1. p(2×2)-O/Ir(111) (0.25 ML, fcc hollow), surface Ir atom (bonded to O and 9 Ir, and to N of the adsorbate; 1.1 Å below the adsorbate-free surface's top heavy atom) beside intact adsorbed aniline, coverage 0.98 per nm²: r²SCAN ΔSCF on r²SCAN+rVV10 geometries (remark: its lab check passed, but had no case like this; a bond of the surface opens) core-level Ir 4f7/2 binding energy (from the Fermi level, calibrated to one measured line) 60.93 eV, core-level Ir 4f7/2 binding-energy shift (relative to the substrate's own line) 0.13 eV, initial-state part of the Ir 4f7/2 shift (relative to the substrate's own line) 0.07 eV, final-state (screening) part of the Ir 4f7/2 shift (relative to the substrate's own line) 0.06 eV